First-principles data

HSE gives SrAuN (P4/nmm) an electronic DOS in a window of about ±0.4 eV centered on the Fermi energy of 0.223 states/eV per atom. HSE gives Si replacing C (next to 3 Ta and 3 V) in TiTa2VC3 (R3m) (1 of 12 replaced) (remark: doubtful: the average over energy may be far from the value at the Fermi level itself, and can even change the other way) an electronic DOS in a window of about ±0.4 eV centered on the Fermi energy of 0.376 states/eV per atom. GGA-PBEsol predicts that ordered YCu4Al1.5Ga0.5 (P-4m2) has an electronic DOS in a window of about ±0.4 eV centered on the Fermi energy of 0.354 states/eV per atom and a mixing enthalpy with respect to I4/mmm YCu4Al2 and I4/mmm YCu4Ga2 of -4.073 meV per atom. GGA-PBEsol predicts that V12AuSi3 (Pmmm) has an electronic DOS in a window of about ±0.4 eV centered on the Fermi energy of 1.199 states/eV per atom. r²SCAN+rVV10 predicts that Y6CoCu5 (Immm) has an electronic DOS in a window of about ±0.4 eV centered on the Fermi energy of 0.662 states/eV per atom. HSE gives Pt substituting for Co (next to 6 Fe and 2 Mn) in MnFe5Co6 (C2/m) (1 in 12) an electronic DOS in a window of about ±0.4 eV centered on the Fermi energy of 0.140 states/eV per atom, a spin polarization P close to the Fermi level of 70.48 %, a total spin moment m_s of the cell of 58.91 μ_B and a largest single-site spin moment (m_max) of 3.719 μ_B. MS0 gives Hg replacing Zn (next to 7 Cu, 1 Pt and 6 Zn) in PtCu2Zn3 (P-3m1) (1 of 18 replaced) an electronic DOS in a window of about ±0.4 eV centered on the Fermi energy of 0.287 states/eV per atom. r²SCAN+SOC predicts that Ta5Nb5C2N3 (P3m1) has an electronic DOS in a window of about ±0.4 eV centered on the Fermi energy of 0.390 states/eV per atom.